crystal & symmetry & case & method & remark & result \\
\hline
zinc-blende indium(III) phosphide & F$\bar{4}$3m & calcium hopping between interstitial positions, path: the lowest for long-range travel, charge +2 & r2SCAN & a rival form or path lies close; this method missed its lab check & lowest eigenvalue of the saddle-point elastic dipole tensor relative to the orientation-averaged ground state (positive for lattice expansion) -5.9 eV; intermediate principal component of the activation elastic dipole, saddle point minus orientation-averaged ground state (positive if it expands the crystal) 4.9 eV; largest eigenvalue of ΔP$_{ij}$ = P$_{ij}$(saddle) − ⟨P$_{ij}$(ground state)⟩ averaged over orientations (positive for lattice expansion) 4.9 eV \\
shorted capacitor of tetragonal (P4mm) BaTiO3 (001) between Ru(0001) electrodes & - & 11 cation planes thick, ending in TiO2, hcp Ru strained to fit the film, abrupt single-domain model, planes counted from the interface that the polarization points away from & r²SCAN+rVV10 & not checked against measurements & out-of-plane polar displacement of cations relative to anions in cation layer 7 0.06 Å; out-of-plane polar displacement of cations relative to anions in cation layer 8 0.04 Å; out-of-plane polar displacement of cations relative to anions in cation layer 9 0.03 Å; out-of-plane polar displacement of cations relative to anions in cation layer 10 0.03 Å; out-of-plane polar displacement of cations relative to anions in cation layer 11 -0.06 Å \\
outward diffusion of hydrogen at the Mo/Si-terminated tetragonal MoSi$_2$(110) surface & - & θ_H = 1.9 atoms/nm², lowest minimum 2.15–4.3 Å deep → lowest subsurface minimum ≤ 2.15 Å deep, tunneling excluded & RPBE + harmonic transition-state theory on rescaled rev-vdW-DF2 geometries and vibrations & not checked against measurements & decadic logarithm of the 200 °C rate coefficient in s⁻¹ 8.1; decadic logarithm of the 300 °C rate coefficient in s⁻¹ 9.0; decadic logarithm of the 400 °C rate coefficient in s⁻¹ 9.6 \\
zircon-type ZrSiO$_4$ & - & cadmium incorporated on the silicon sublattice (Cd$_{Si}$) & HSE06 & the host's gap may be too narrow & double donor level (1+/2+) above E$_v$ 0.84 eV; double donor level (1+/2+) below E$_c$ 5.62 eV; transition level (2−/1+) above E$_v$ 1.98 eV; transition level (2−/1+) below E$_c$ 4.48 eV \\